First-principles data

Calculations on 6H-Ba₃CoSb₂O₉ (bands: r2scan, kelvin: 600) with r2SCAN+DMFT on the frontier bands at 600 K, paramagnetic yield a paramagnetic gap from DMFT on the frontier bands of 2.9 eV and a long-lived local moment along one axis from paramagnetic DMFT on the frontier bands of 3 μ_B.